Crystal  Symmetry  Method  Result
Ba₂ThPuS₆  No. 14  r²SCAN+rVV10  NN Pu–S separation 2.66 angstrom; NN Th–S separation 2.75 angstrom; NN Ba–S separation 3.15 angstrom
Pd₂InAl  No. 4  DFT-r2SCAN  Al NQCC (absolute value) 7.93 MHz; highest pure quadrupole resonance frequency of aluminum 2.34 MHz
Mg₇IrPt₂  No. 156  DFT-r2SCAN  atomic volume 19 Å3/atom
La₄RhGe₃  No. 25  DFT-r2SCAN  atomic volume 26 Å3/atom